DFT results

| Compound | Space group | Method | Magnetization M [μB per atom] |
|---|---|---|---|
| Nb2CuC | No. 194 | r²SCAN+rVV10 | 0.00 |
| krausite (KFe(SO4)2·H2O) | - | r²SCAN+rVV10 | 0.00 |
| BaHBr (barium hydride bromide) | No. 129 | DFT-PBE | 0.00 |
| LiGeP | P63mc | DFT (r2SCAN) | 0.00 |
| MgTa2Si2 | No. 127 | DFT (r2SCAN) | 0.00 |
| Zr6FeSn2 | No. 189 | DFT (r2SCAN) | 0.00 |
| BaSe2 (barium diselenide) | No. 140 | hybrid DFT (HSE06) | 0.00 |
| BaSr2Hf2O7 | No. 139 | DFT-PBE | 0.00 |
| LiMg2Os3 | No. 166 | DFT (r2SCAN) | 0.00 |
| KCaB3O3F6 | No. 188 | r²SCAN0 | 0.00 |
| AgVF7 | No. 12 | r²SCAN+U | 0.00 |
| BaCaSiO4 | P3m1 | DFT-PBE | 0.00 |
| Bi2I3Cl3 | No. 22 | r²SCAN+rVV10 | 0.00 |
| KBF4 (potassium fluoroborate) | No. 85 | DFT (r2SCAN) | 0.00 |
| TlVF4 | P21/m | r²SCAN+U | 0.00 |
| Li2Rh3B2 | No. 55 | DFT-PBE | 0.00 |
| Mg(SO3F)2·2H2O | No. 2 | HSE06+D3 | 0.00 |
| KLaTiO4 | P4/nmm | DFT (r2SCAN) | 0.00 |
| ScFe2Co2B4 | No. 105 | DFT-PBE | 0.08 |
| L21 YAg2In | - | DFT (r2SCAN) | 0.00 |
| BeO (beryllium oxide) | No. 194 | r²SCAN+rVV10 | 0.00 |
| Tl3CdSbO4 | No. 2 | r²SCAN+rVV10 | 0.00 |
| RbAuCl3 | I4/mmm | r²SCAN+rVV10 | 0.00 |
| TcBr3 (technetium tribromide) | No. 167 | r²SCAN+rVV10 | 0.00 |